Calculated properties

We ran r2SCAN+U on Ba2CoMnAl2F14 (space group C2/c) and found that its Al 3p orbital occupancy per atom is 0.5, its band center ε_3p − E_VBM of occupied Al states is -5.35 eV, its F 2p orbital occupancy per atom is 5.7 and its band center ε_2p − E_VBM of occupied F states is -3.96 eV.
When the rubidium lithium gold antimonide RbLi2Au2Sb2 (space group No. 166) is calculated with r2SCAN+rVV10, the Sb 5p orbital occupancy per atom is 4.1 and the occupied Sb 5p band center relative to the Fermi level is -2.23 eV.
We ran r²SCAN on CsBa(CO3)2 (space group No. 15) and found that its Cs 5p orbital occupancy per atom is 6.0, its occupied Cs 5p band center relative to the Fermi level is -6.37 eV, its Ba 5p orbital occupancy per atom is 5.9, its occupied Ba 5p band center relative to the Fermi level is -10.83 eV, its C 2p orbital occupancy per atom is 1.3 and its occupied C 2p band center relative to the Fermi level is -5.85 eV.
We ran r²SCAN on TaAlSi (space group Fdd2) and found that its Ta 5d orbital occupancy per atom is 4.3, its occupied Ta 5d band center relative to the Fermi level is -2.14 eV, its Al 3p orbital occupancy per atom is 2.1, its occupied Al 3p band center relative to the Fermi level is -3.81 eV, its Si 3p orbital occupancy per atom is 2.8 and its occupied Si 3p band center relative to the Fermi level is -3.46 eV.
We ran r²SCAN on Cu2Au6Ge (space group C2/m) and found that its Cu 3d orbital occupancy per atom is 9.8, its occupied Cu 3d band center relative to the Fermi level is -2.48 eV, its Au 5d orbital occupancy per atom is 9.7, its occupied Au 5d band center relative to the Fermi level is -4.70 eV, its Ge 4s orbital occupancy per atom is 1.7 and its occupied Ge 4s band center relative to the Fermi level is -8.63 eV.
When Fe4NiPt5 (space group P4/mmm) is calculated with r²SCAN, the Fe 3d orbital occupancy per atom is 6.5, the occupied Fe 3d band center relative to the Fermi level is -3.31 eV, the Ni 3d orbital occupancy per atom is 8.7, the occupied Ni 3d band center relative to the Fermi level is -2.01 eV, the Pt 5d orbital occupancy per atom is 9.0 and the occupied Pt 5d band center relative to the Fermi level is -3.78 eV.
We ran r2SCAN+rVV10 on CuC5O2N2H3Br (space group No. 26) and found that its Cu 3d orbital occupancy per atom is 9.3, its occupied Cu 3d band center relative to the Fermi level is -2.69 eV, its C 2p orbital occupancy per atom is 2.2, its occupied C 2p band center relative to the Fermi level is -6.54 eV, its O 2p orbital occupancy per atom is 4.7 and its occupied O 2p band center relative to the Fermi level is -4.49 eV.
When Sc3RuPd2Ga3 intermetallic (space group No. 189) is calculated with r²SCAN, the Sc 3d orbital occupancy per atom is 1.8, the occupied Sc 3d band center relative to the Fermi level is -2.19 eV, the Ru 4d orbital occupancy per atom is 7.5, the occupied Ru 4d band center relative to the Fermi level is -2.17 eV, the Pd 4d orbital occupancy per atom is 9.2 and the occupied Pd 4d band center relative to the Fermi level is -3.70 eV.
When the potassium niobium arsenide K7NbAs4 (space group No. 31) is calculated with r2SCAN+rVV10, the K 3p orbital occupancy per atom is 6.0, the band center ε_3p − E_VBM of occupied K states is -14.55 eV, the Nb 4d orbital occupancy per atom is 4.1, the As 4s orbital occupancy per atom is 1.7, the band center ε_4s − E_VBM of occupied As states is -9.16 eV and the As 4p orbital occupancy per atom is 4.4.
When the lithium lead cerium selenide LiPbCeSe3 (space group No. 11) is calculated with r2SCAN+rVV10, the Pb 6s orbital occupancy per atom is 1.9, the band center ε_6s − E_VBM of occupied Pb states is -7.66 eV, the Pb 6p orbital occupancy per atom is 1.6, the Ce 5d orbital occupancy per atom is 1.7, the Ce 4f orbital occupancy per atom is 1.2 and the band center ε_4f − E_VBM of occupied Ce states is -0.22 eV.
We ran r2SCAN+U on Fe10O9F11 (space group No. 1) and found that its Fe 3d orbital occupancy per atom is 5.7, its band center ε_3d − E_VBM of occupied Fe states is -6.53 eV, its O 2p orbital occupancy per atom is 5.2, its band center ε_2p − E_VBM of occupied O states is -3.68 eV, its F 2p orbital occupancy per atom is 5.7 and its band center ε_2p − E_VBM of occupied F states is -5.67 eV.
We ran r²SCAN on the lead thulium sulfide PbTm2S4 (space group No. 62) and found that its Pb 6s orbital occupancy per atom is 2.0, its band center ε_6s − E_VBM of occupied Pb states is -6.67 eV, its Pb 6p orbital occupancy per atom is 1.4, its Tm 5d orbital occupancy per atom is 1.8, its S 3p orbital occupancy per atom is 4.8 and its band center ε_3p − E_VBM of occupied S states is -1.80 eV.
We ran r2SCAN+rVV10 on the strontium protactinium phosphide Sr2PaP3 (space group No. 12) and found that its Pa 6d orbital occupancy per atom is 3.0, its Pa 5f orbital occupancy per atom is 1.6, its band center ε_5f − E_VBM of occupied Pa states is -0.50 eV, its P 3p orbital occupancy per atom is 4.2 and its band center ε_3p − E_VBM of occupied P states is -1.09 eV.
We ran r²SCAN on SrIrF6·2H2O (space group No. 14) and found that its F 2p orbital occupancy per atom is 5.6 and its band center ε_2p − E_VBM of occupied F states is -4.57 eV.
We ran r²SCAN on Ra(XeF2)5(AsF6)2 (space group No. 69) and found that its F 2p orbital occupancy per atom is 5.5 and its band center ε_2p − E_VBM of occupied F states is -2.72 eV.
When SrScAu2 intermetallic (space group No. 225) is calculated with r²SCAN, the Sc 3d orbital occupancy per atom is 1.8, the occupied Sc 3d band center relative to the Fermi level is -1.83 eV, the Au 5d orbital occupancy per atom is 9.7 and the occupied Au 5d band center relative to the Fermi level is -4.75 eV.
When Zr2Rh2In intermetallic (space group No. 127) is calculated with r²SCAN, the Zr 4d orbital occupancy per atom is 2.9, the occupied Zr 4d band center relative to the Fermi level is -2.50 eV, the Rh 4d orbital occupancy per atom is 8.3, the occupied Rh 4d band center relative to the Fermi level is -2.77 eV, the In 5s orbital occupancy per atom is 1.1 and the occupied In 5s band center relative to the Fermi level is -6.10 eV.
We ran r²SCAN on Ca2YHfAs4 (space group P2/m) and found that its Y 4d orbital occupancy per atom is 2.0, its Hf 5d orbital occupancy per atom is 2.7, its As 4s orbital occupancy per atom is 1.6, its occupied As 4s band center relative to the Fermi level is -9.83 eV, its As 4p orbital occupancy per atom is 4.2 and its occupied As 4p band center relative to the Fermi level is -1.68 eV.
We ran r²SCAN on millerite (NiS) (space group No. 160) and found that its Ni 3d orbital occupancy per atom is 8.7, its occupied Ni 3d band center relative to the Fermi level is -2.56 eV, its S 3p orbital occupancy per atom is 4.6 and its occupied S 3p band center relative to the Fermi level is -4.84 eV.
When Mo2Ni6Cu intermetallic (space group No. 136) is calculated with r²SCAN, the Mo 4d orbital occupancy per atom is 5.4, the occupied Mo 4d band center relative to the Fermi level is -3.35 eV, the Ni 3d orbital occupancy per atom is 8.8, the occupied Ni 3d band center relative to the Fermi level is -2.22 eV, the Cu 3d orbital occupancy per atom is 9.7 and the occupied Cu 3d band center relative to the Fermi level is -3.48 eV.
When C18H14N4S3 (space group C2/c) is calculated with r2SCAN+rVV10, the C 2p orbital occupancy per atom is 2.7, the band center ε_2p − E_VBM of occupied C states is -5.84 eV, the H 1s orbital occupancy per atom is 0.6, the band center ε_1s − E_VBM of occupied H states is -6.28 eV, the N 2p orbital occupancy per atom is 3.3 and the band center ε_2p − E_VBM of occupied N states is -5.33 eV.
We ran r²SCAN on VMnGa2 (space group P4/mmm) and found that its V 3d orbital occupancy per atom is 4.0, its occupied V 3d band center relative to the Fermi level is -1.79 eV, its Mn 3d orbital occupancy per atom is 5.6, its occupied Mn 3d band center relative to the Fermi level is -2.89 eV, its Ga 4s orbital occupancy per atom is 1.1 and its occupied Ga 4s band center relative to the Fermi level is -7.31 eV.
When KVO2(IO3)2 (space group No. 14) is calculated with r²SCAN, the K 3p orbital occupancy per atom is 6.0, the band center ε_3p − E_VBM of occupied K states is -10.77 eV, the V 3d orbital occupancy per atom is 2.9, the band center ε_3d − E_VBM of occupied V states is -2.89 eV, the I 5p orbital occupancy per atom is 2.2 and the band center ε_5p − E_VBM of occupied I states is -4.90 eV.
When Tl2PbGeS4 (space group No. 14) is calculated with r2SCAN+rVV10, the Ge 4s orbital occupancy per atom is 1.2, the band center ε_4s − E_VBM of occupied Ge states is -9.89 eV, the Ge 4p orbital occupancy per atom is 2.2, the S 3p orbital occupancy per atom is 4.6 and the band center ε_3p − E_VBM of occupied S states is -2.08 eV.
We ran r²SCAN on the magnesium iridium silicide Mg2Ir2Si (space group No. 71) and found that its Ir 5d orbital occupancy per atom is 8.4, its occupied Ir 5d band center relative to the Fermi level is -3.08 eV, its Si 3p orbital occupancy per atom is 2.9 and its occupied Si 3p band center relative to the Fermi level is -4.78 eV.
When the platinum zinc antimonide Pt9Zn2Sb (space group No. 123) is calculated with r²SCAN, the Pt 5d orbital occupancy per atom is 9.0, the occupied Pt 5d band center relative to the Fermi level is -3.36 eV, the Zn 3d orbital occupancy per atom is 10, the occupied Zn 3d band center relative to the Fermi level is -7.05 eV, the Sb 5s orbital occupancy per atom is 1.7 and the occupied Sb 5s band center relative to the Fermi level is -9.91 eV.
When Mg5In4 intermetallic (space group No. 139) is calculated with r²SCAN, the In 5s orbital occupancy per atom is 1.5, the occupied In 5s band center relative to the Fermi level is -5.27 eV, the In 5p orbital occupancy per atom is 2.7 and the occupied In 5p band center relative to the Fermi level is -3.07 eV.
We ran r2SCAN+rVV10 on C4H12AgNS5 (space group No. 9) and found that its Ag 4d orbital occupancy per atom is 9.8, its band center ε_4d − E_VBM of occupied Ag states is -3.37 eV, its C 2p orbital occupancy per atom is 3.0, its band center ε_2p − E_VBM of occupied C states is -6.93 eV, its N 2p orbital occupancy per atom is 2.3 and its band center ε_2p − E_VBM of occupied N states is -7.94 eV.
When the strontium scandium iridium oxide Sr3Sc2IrO9 (space group No. 164) is calculated with r²SCAN, the Sc 3d orbital occupancy per atom is 1.3, the band center ε_3d − E_VBM of occupied Sc states is -2.60 eV, the Ir 5d orbital occupancy per atom is 6.0, the band center ε_5d − E_VBM of occupied Ir states is -5.25 eV, the O 2p orbital occupancy per atom is 5.0 and the band center ε_2p − E_VBM of occupied O states is -2.35 eV.
When double perovskite NaBa2IO6 is calculated with r²SCAN, the Ba 5p orbital occupancy per atom is 5.9, the band center ε_5p − E_VBM of occupied Ba states is -10.50 eV, the I 5p orbital occupancy per atom is 1.4, the band center ε_5p − E_VBM of occupied I states is -5.60 eV, the O 2p orbital occupancy per atom is 5.2 and the band center ε_2p − E_VBM of occupied O states is -1.90 eV.
We ran r2SCAN+rVV10 on Sr3Pd4Sb4 (space group Immm) and found that its Pd 4d orbital occupancy per atom is 9.5, its occupied Pd 4d band center relative to the Fermi level is -3.12 eV, its Sb 5s orbital occupancy per atom is 1.7, its occupied Sb 5s band center relative to the Fermi level is -9.76 eV, its Sb 5p orbital occupancy per atom is 3.9 and its occupied Sb 5p band center relative to the Fermi level is -2.98 eV.
When MgGa12 intermetallic (space group No. 204) is calculated with r²SCAN, the Ga 4s orbital occupancy per atom is 1.2, the occupied Ga 4s band center relative to the Fermi level is -5.50 eV, the Ga 4p orbital occupancy per atom is 1.9 and the occupied Ga 4p band center relative to the Fermi level is -4.13 eV.